crystal  space group  case  functional  result
RuP4  P21/c  temperature: 300, mass of: Ru, mass: 190.2  Boltzmann equation in r2SCAN, with Ru's mass set to 190.2  directionally averaged κ_L at room temperature from the r2SCAN phonon BTE with one element's mass altered 20.20 W/mK; r2SCAN Boltzmann-transport lattice thermal conductivity κ_l along the best-conducting direction at room temperature after mass substitution on one element 22.55 W/mK; lattice thermal conductivity along the least conductive direction at room temperature (BTE, r2SCAN, one element's atomic mass modified) 16.90 W/mK; lattice thermal conductivity anisotropy κ_max/κ_min at room temperature with one element's mass changed (BTE, r2SCAN) 1.33; r2SCAN BTE isotope-pure κ_ph at room temperature, averaged over directions, with one element assigned a different mass 21.24 W/mK; mean phonon Γ/ω at room temperature (r2SCAN BTE, atomic mass of one species altered) 0.36 %
In3Te2S2  C2/m  -  r2SCAN+rVV10  shear modulus 23 GPa; Young's modulus 59 GPa
Cu2AlBSe4  I-4  -  r²SCAN  net spin moment 0.00 μB/atom
Sc4BS3  No. 166  spin-orbit: if heavy  r²SCAN  logarithmic average phonon frequency ω_log in r2SCAN, including any spin-orbit correction 22.7 meV; clean-limit λ_L (r2SCAN, SOC-corrected where applicable) 81 nm; intrinsic coherence length ξ_0 (r²SCAN, SOC-corrected where applicable) 14 nm; relative spread of the superconducting gap over the Fermi surface (r2SCAN, with any SOC correction) 46 %; electron–phonon coupling constant times mean square phonon energy (r2SCAN, including any spin–orbit correction) 792 meV²